Within GAM, tetragonal Cd2HgZnSe4 (space group P-4m2, #115) is found to have a lowest q = 0 optical phonon frequency ν_opt (minus sign if imaginary) of 23.01 1/cm.
Within PBEsol, rhombohedral Ca2AsI (space group R-3m, #166) (keeping the Ca2PI lattice) is found to have a lowest q = 0 optical phonon frequency ν_opt (minus sign if imaginary) of 70.55 1/cm.